DFT results

According to r2SCAN+rVV10 shifted to the HSE06 gap, C5H6O4 (space group P-1) has an index of refraction at 589 nm along a principal axis tilted 54° from a of 1.55, a n (λ = 589 nm, E at 6° to b) of 1.63 and a n(589 nm) at 32° from c of 1.87.
At the r2SCAN shifted to the HSE06 gap level, NiSc7Cl12 (space group R-3) shows a real part of the refractive index at 589 nm with the electric field perpendicular to c of 2.53 and a nc(589 nm) of 1.72.
At the r2SCAN+U+rVV10 shifted to the HSE06 gap level, Sr2NiBr6 (space group P2_1/c) shows an index of refraction at 589 nm along a principal axis tilted 5° from a of 1.95, a refractive index at 589 nm nearly normal to the ab plane of 1.96 and a refractive index nb at 589 nm of 1.96.
At the r2SCAN shifted to the HSE06 gap level, K2RhAgH6 (space group P-3m1) shows a real part of the refractive index at 589 nm with the electric field perpendicular to c of 1.86 and a nc(589 nm) of 2.24.
At the r2SCAN+U shifted to the HSE06 gap level, Zn2Cr3O8 (space group P6_3mc) shows a real part of the refractive index at 589 nm with the electric field perpendicular to c of 3.80 and a nc(589 nm) of 2.60.
According to r2SCAN+U shifted to the HSE06 gap, KNi(SO4)2 (space group P-3) has a real part of the refractive index at 589 nm with the electric field perpendicular to c of 0.50 and a nc(589 nm) of 0.77.
At the r2SCAN+rVV10 shifted to the HSE06 gap level, Pb4AtBr7 (space group P3m1) shows a real part of the refractive index at 589 nm with the electric field perpendicular to c of 2.44 and a nc(589 nm) of 2.34.
According to r2SCAN+rVV10 shifted to the HSE06 gap, Sc2H2Br3Cl (space group P3m1) has a real part of the refractive index at 589 nm with the electric field perpendicular to c of 2.37 and a nc(589 nm) of 2.21.
At the r2SCAN+rVV10 shifted to the HSE06 gap level, C10H20I2Si2 (space group P-1) shows a n (λ = 589 nm, E at 38° to b) of 1.77, a n(589 nm) at 50° from c of 1.88 and an index of refraction at 589 nm along a principal axis tilted 5° from a of 1.91.
At the r2SCAN shifted to the HSE06 gap level, Mg2AlSbO6 (space group R3) shows a real part of the refractive index at 589 nm with the electric field perpendicular to c of 1.82 and a nc(589 nm) of 1.81.
According to r2SCAN+rVV10 shifted to the HSE06 gap, NaSn2SbBr8 (space group P2/m) has a refractive index nb at 589 nm of 2.48, an index of refraction at 589 nm along a principal axis tilted 33° from a of 2.69 and a n(589 nm) at 31° from c of 2.72.
According to r2SCAN shifted to the HSE06 gap, AgAlSiS4 (space group I-4) has a real part of the refractive index at 589 nm with the electric field perpendicular to c of 2.32 and a nc(589 nm) of 2.27.
At the r2SCAN+rVV10 shifted to the HSE06 gap level, Tl5I2Cl3 (space group C2/m) shows a n(589 nm) at 19° from c of 2.34, an index of refraction at 589 nm along a principal axis tilted 55° from a of 2.37 and a refractive index nb at 589 nm of 2.38.
At the r2SCAN+rVV10 shifted to the HSE06 gap level, ordered CsSb0.5As0.5 (space group Imm2) shows a refractive index along the a axis at 589 nm of 2.92, a refractive index nb at 589 nm of 2.52 and a nc(589 nm) of 2.97.
At the r2SCAN+U shifted to the HSE06 gap level, RbSrTiF6 (space group Imma) shows a refractive index along the a axis at 589 nm of 1.45, a refractive index nb at 589 nm of 1.48 and a nc(589 nm) of 1.48.
At the r2SCAN shifted to the HSE06 gap+SOC level, PbLu2Te4 (space group P2/m) shows an index of refraction at 589 nm along a principal axis tilted 34° from a of 3.72, a refractive index nb at 589 nm of 3.77 and a n(589 nm) at 16° from c of 3.93.
At the r2SCAN shifted to the HSE06 gap level, SmYO2(O2) (space group Cm) shows a n(589 nm) at 41° from c of 1.91, a refractive index nb at 589 nm of 1.91 and an index of refraction at 589 nm along a principal axis tilted 33° from a of 2.05.
At the r2SCAN+U+rVV10 shifted to the HSE06 gap level, Tl2VBr4F2 (space group I4/mmm) shows a real part of the refractive index at 589 nm with the electric field perpendicular to c of 2.34 and a nc(589 nm) of 2.20.
At the r2SCAN+rVV10 shifted to the HSE06 gap level, Ag(BF4)2 (space group C2/m) shows a refractive index nb at 589 nm of 1.45, an index of refraction at 589 nm along a principal axis tilted 21° from a of 1.54 and a n(589 nm) at 41° from c of 1.82.
At the r2SCAN+rVV10 shifted to the HSE06 gap level, C10H10S8 (space group P-1) shows a n (λ = 589 nm, E at 29° to b) of 1.76, an index of refraction at 589 nm along a principal axis tilted 31° from a of 2.25 and a n(589 nm) at 33° from c of 2.33.
At the r2SCAN shifted to the HSE06 gap level, 14H-SiC (space group P3m1) shows a real part of the refractive index at 589 nm with the electric field perpendicular to c of 2.56 and a nc(589 nm) of 2.59. Experimentally, SiC (6H, P63mc) has a refractive index of 2.68 (at 620 nm, along c, 293 K). Experimentally, SiC (α, P63mc) has a refractive index of 2.654 (in the basal plane, 298 K).
According to r2SCAN shifted to the HSE06 gap, Hg2MoO3(SeO3) (space group Pbcm) has a refractive index along the a axis at 589 nm of 2.60, a refractive index nb at 589 nm of 2.38 and a nc(589 nm) of 2.31.
According to r2SCAN+rVV10 shifted to the HSE06 gap, Rb2USe2S2 (space group Immm) has a refractive index along the a axis at 589 nm of 2.76, a refractive index nb at 589 nm of 3.29 and a nc(589 nm) of 2.76.
At the r2SCAN shifted to the HSE06 gap level, Na3ZnB5O10 (space group P2_1/c) shows an index of refraction at 589 nm along a principal axis tilted 22° from a of 1.54, a refractive index nb at 589 nm of 1.56 and a n(589 nm) at 46° from c of 1.56.
According to r2SCAN shifted to the HSE06 gap, ScInS2 (space group R3m) has a real part of the refractive index at 589 nm with the electric field perpendicular to c of 3.73 and a nc(589 nm) of 3.80.
According to r2SCAN+rVV10 shifted to the HSE06 gap, Ba2In5P5 (space group Pnma) has a refractive index along the a axis at 589 nm of 4.37, a refractive index nb at 589 nm of 3.90 and a nc(589 nm) of 3.95.
According to r2SCAN+rVV10 shifted to the HSE06 gap, KScSe2 (space group R-3m) has a real part of the refractive index at 589 nm with the electric field perpendicular to c of 2.66 and a nc(589 nm) of 2.40.
At the r2SCAN shifted to the HSE06 gap level, Nd6N3S4Cl (space group Pnma) shows a refractive index along the a axis at 589 nm of 2.70, a refractive index nb at 589 nm of 2.78 and a nc(589 nm) of 2.74.
At the r2SCAN+rVV10 shifted to the HSE06 gap level, KSeBr3 (space group P2_1/m) shows an index of refraction at 589 nm along a principal axis tilted 27° from a of 2.09, a refractive index nb at 589 nm of 2.60 and a n(589 nm) at 33° from c of 3.04.
According to r2SCAN+rVV10 shifted to the HSE06 gap, C8H15NO6 (space group P1) has an index of refraction at 589 nm along a principal axis tilted 39° from a of 1.54, a n(589 nm) at 44° from c of 1.56 and a n (λ = 589 nm, E at 29° to b) of 1.64.
According to r2SCAN+rVV10 shifted to the HSE06 gap, Ba2Ac2S5 (space group Cmce) has a refractive index along the a axis at 589 nm of 2.43, a refractive index nb at 589 nm of 2.45 and a nc(589 nm) of 2.43.
According to r2SCAN shifted to the HSE06 gap, RbLiSeO3·2H2O (space group P1) has an index of refraction at 589 nm along a principal axis tilted 28° from a of 1.56, a n(589 nm) at 15° from c of 1.62 and a n (λ = 589 nm, E at 15° to b) of 1.63.